First-principles data

We ran MACE-MPA-0 (machine-learned potential) on In<sub>2</sub>Cu<sub>2</sub>Pd<sub>2</sub>TiZr (P-4m2) and found that its ΔH<sub>f</sub> is -0.42 eV/atom.
We ran r2SCAN meta-GGA on Ag<sub>3</sub>As (Pmmn) and found that its ΔH<sub>f</sub> is 0.08 eV/atom.
When Zr<sub>4</sub>SeS<sub>3</sub> (I4mm) is calculated with RPA@r2SCAN, the ΔH<sub>f</sub> is -1.60 eV/atom.
We ran PET-OMat-S (machine-learned potential) on IrNiIn4 (P4/mmm) and found that its bulk elastic modulus is 87 GPa.